Simulation summary

r2SCAN meta-GGA run on Ta2C (space group P-3m1), O migration by the interstitial mechanism, at the highest saddle for diffusion in three dimensions, O next to 6 Ta, host C displaced off the lattice sites finished: O vibrational energy ħω (lowest of three modes, frozen host lattice) = 44 meV, second-lowest of the three local vibrational mode energies of O (host atoms fixed) = 48 meV, energy of the highest of the three local vibrational modes of O in a frozen host lattice = 50 meV
r2SCAN meta-GGA run on moly disilicide (space group I4/mmm, No. 139), O interstitial defect, O at its preferred site, with 2 Si and 2 Mo in its coordination shell finished: O vibrational energy ħω (lowest of three modes, frozen host lattice) = 59 meV, second-lowest of the three local vibrational mode energies of O (host atoms fixed) = 62 meV, energy of the highest of the three local vibrational modes of O in a frozen host lattice = 82 meV